compound; space group; system; functional; remark; result
o-Hf0.5Zr0.5O2(100) on a-SiO2; -; "O atom (bonded to 2 Zr at 2.02 to 2.11 Å and 1 Hf at 2.13 Å; 3.2 Å from the defect's centre; 1.9 Å into the orthorhombic Hf0.5Zr0.5O2 from the interface) at an O vacancy (charge -2; 0.3 Å into the orthorhombic Hf0.5Zr0.5O2 from the interface) in a stack"; PBEsol ΔSCF on HSE06 geometries; "atoms' shifts narrowly missed their lab check; one small model of the interface; the alloy is an ordered stand-in"; "core-level O 1s binding-energy shift (relative to the mean line inside the orthorhombic Hf0.5Zr0.5O2 without the defect) -0.51 eV; initial-state part of the O 1s shift (relative to the mean line inside the orthorhombic Hf0.5Zr0.5O2 without the defect) -0.42 eV; final-state (screening) part of the O 1s shift (relative to the mean line inside the orthorhombic Hf0.5Zr0.5O2 without the defect) -0.09 eV"
HfZrO4; Pc; Al on Zr's site next to Si on Hf's site, polar orthorhombic phase, Hf and Zr in alternate (001) planes, charge -1, atom: O with 1 Si at 1.77 Å, 1 Zr at 2.10 Å and 1 Hf at 2.26 Å, 1.8 Å from the defect; PBEsol ΔSCF on r2SCAN geometries; such values missed their lab check; "core-level O 1s binding-energy shift (relative to the same site in the perfect crystal) -0.55 eV; core-level O 1s binding-energy shift (relative to the mean over O's sites in the perfect crystal) -0.33 eV"
diamond-cubic Ge; Fd-3m; N on Ge's site next to interstitial O, at the measured lattice, charge -1, atom: O with 2 Ge at 1.77 to 1.81 Å, part of the defect; PBEsol ΔSCF on r2SCAN geometries; "such values missed their lab check; one k-point can split like atoms by about 0.3 eV"; core-level O 1s binding-energy shift (relative to interstitial O at charge 0) 0.01 eV
SiO2 on Si(001) (model 2); -; "O atom (bonded to 2 Si at 1.61 to 1.62 Å with an angle of 133°; 2.2 Å from the defect's centre; 5.2 Å into the amorphous SiO2 from the interface) at an O vacancy (charge 0; 3.9 Å into the amorphous SiO2 from the interface) in a stack"; PBEsol ΔSCF on HSE06 geometries; "atoms' shifts narrowly missed their lab check; one small model of the interface"; "core-level O 1s binding-energy shift (relative to the same atom without the defect) -0.14 eV; initial-state part of the O 1s shift (relative to the same atom without the defect) 0.11 eV; final-state (screening) part of the O 1s shift (relative to the same atom without the defect) -0.25 eV"